Computed values

reaction Mo(C6H6)(CO)3* + O* → Mo(C6H6)(CO)2* + CO2* on Mo(110) precovered with 9.1 O per nm², 1.75 nm² cell by optB88-vdW//rev-vdW-DF2 (remark: the same calculation in rev-vdW-DF2 missed its lab check on clean surfaces' barriers; the barrier may be far too high, as the path may not begin at the reactant's lowest pose) -> transition-state energy relative to the separately adsorbed reactants 4.45 eV
reaction Ru(acac)2(CO)2* + O* → Ru(acac)(CO)2* + CH3C(O)2CHC(CH3)O* on Ru(0001) precovered with 7.5 O per nm², 1.59 nm² cell, acac: acetylacetonate by optB88-vdW//rev-vdW-DF2 (remark: the same calculation in rev-vdW-DF2 missed its lab check on clean surfaces' barriers; the barrier may be too low, as DFT didn't follow the whole path; DFT didn't follow the whole path) -> transition-state energy relative to the separately adsorbed reactants 2.30 eV
the reaction WO(CH3)Cl3* + H* → WOCl3* + CH4* on W(110) by optB88-vdW//rev-vdW-DF2 (remark: the same calculation in rev-vdW-DF2 missed its lab check; the barrier may be far too high, as the path may not begin at the reactant's lowest pose) -> transition-state energy relative to the separately adsorbed reactants 1.18 eV
the reaction Ni(dmap)2* + H* → Ni(dmap)* + Hdmap* on Ni/Si-terminated NiSi(111), Hdmap: 1-dimethylamino-2-propanol, dmap: 1-dimethylamino-2-propoxide by optB88-vdW//rev-vdW-DF2 (remark: the same calculation in rev-vdW-DF2 missed its lab check; the saddle is only one stage's, and another may be higher; the barrier may be far too high, as the path may not begin at the reactant's lowest pose; DFT didn't follow the whole path) -> transition-state energy relative to the separately adsorbed reactants 3.21 eV